First-principles data

compound & symmetry & method & volumetric mass density [g/cm³] & energy relative to the most stable decomposition products [meV atom⁻¹] & cohesive energy [eV/atom] \\
\hline
Sc$_{4}$BN$_{5}$ & Pca2$_{1}$, #29 & r2SCAN meta-GGA & 4.19 & 87 & 6.56 \\